DFT results

vdW-DF3-opt1 predicts that rhombohedral ordered Cd0.375Zn0.625Se0.5Te0.5 (space group No. 160) (remark: doubtful: it includes the strain energy of another functional's geometry) has an enthalpy of formation of -0.5 eV atom⁻¹. optPBE-vdW predicts that trigonal As2 S1 Sc3(10-10) (space group No. 164) (16.3 Å thick film) (remark: doubtful: it includes the strain energy of another functional's geometry) has a surface energy of 1.9 J/m^2.